Compound & Symmetry & Method & r2SCAN SHC [ħ/e S/cm] & σ$_{SH}$ (r2SCAN, spin ∥ spin current) [ħ/e S/cm] \\
\hline
Au$_{3}$PbSi & Amm2 & r2SCAN, intrinsic part, bands filled at 300 K & 61 & 182 \\
YPbH & P$\bar{6}$m2 & r2SCAN, intrinsic part, bands filled at 300 K & 293 & 232 \\